Compound; System; Method; Remark; Result
free-standing fluorite (Fm-3m) CeO₂(111) slab with 5 cation layers; both surfaces substituted, each with 1 × (3 O → 2 N) per 51 Å²; r2SCAN+rVV10; not checked against measurements; "(d_1,2 − d_bulk)/d_bulk for cation planes numbered from the surface (mean over both sides of the slab) -2.2 %; (d_2,3 − d_bulk)/d_bulk for cation planes numbered from the surface (mean over both sides of the slab) 0.0 %"
interstitial H in amorphous In-Ga-Zn oxide (In:Ga:Zn = 3:2:1); 174-atom sample no. 8, Fermi level at the conduction band minimum, against ½H2; DD-PBE0; "a learned potential made the glass; not checked against measurements; includes a lasting rearrangement of the glass"; most-stable-site formation energy (charge -1, OH plus two adjacent trapped electrons) -0.34 eV
single H trapped at an O vacancy in amorphous In–Mg–O with an In:Mg cation ratio of 5:1; -; HISS; "a learned potential made the glass; not checked against measurements"; "spread (1σ) over sites in the reaction energy per H of H₂ gas filling the vacancy, with charge 0 empty and +1 filled and the Fermi energy at the CBM 0.24 eV; spread (1σ) over sites in the reaction energy per H of H₂ gas filling the vacancy, with charge +2 empty and +1 filled and the Fermi energy at the CBM 0.55 eV"
amorphous ternary oxide containing indium and zinc in a mole ratio of 1 to 3; "O atom (bonded to 4 Zn; 3.44 Å from the defect) at an O vacancy (charge +2; the missing O was bonded to 1 In and 3 Zn; nearest metals Zn at 2.1 Å, Zn at 2.1 Å, In at 2.5 Å, Zn at 2.8 Å and In at 3.3 Å)"; HSE06 on r2SCAN geometries; "such values missed their lab check; a learned potential made the glass"; C_Q (e²qQ/h) of ¹⁷O -1.75 MHz
diffusion of the pair of substitutional Cl and a vacancy on Si sites in bulk C11b WSi2; -; PBEsol; not checked against measurements; energy barrier for migration 1.37 eV
reaction Ir(MeCp)(cod)* → Ir(cod)* + (MeCp)* on Ir(211); cod: 1,5-cyclooctadiene; rev-vdW-DF2; "this method missed its lab check; an adsorbate's ring lies on the surface, and has nearly left its metal"; barrier height from the adsorbed reactant to the transition state 0.29 eV
additional titanium atom in the amorphous LaAlO₃ matrix; in charge state +1, E_F = (E_VBM + E_CBM)/2, averaged over the most favourable site per cell; r²SCAN; "not checked against measurements; a learned potential made the glass; charge or spin leaves the guest in some cells"; "solution energy with bulk titanium as the reference state -0.38 eV; solution energy relative to a free titanium atom -5.03 eV"
amorphous In-Ga oxide (In:Ga = 1:2); "O atom (of a hydroxyl; neighbours Ga at 2.00 Å (which has 5 O), In at 2.19 Å (5 O), In at 2.40 Å (6 O); H at 0.986 Å; 0.99 Å from the defect) at interstitial H (charge +1; as a hydroxyl; nearest metals Ga at 2.5 Å, In at 2.6 Å, Ga at 2.6 Å, In at 2.7 Å and In at 2.9 Å)"; LAK with a full core hole on r2SCAN geometries; "such values missed their lab check; a learned potential made the glass"; "shift in the O K-edge absorption threshold with respect to the same atom without the defect 2.01 eV; defect-induced shift of the same atom's O K-edge absorption centroid 0.82 eV"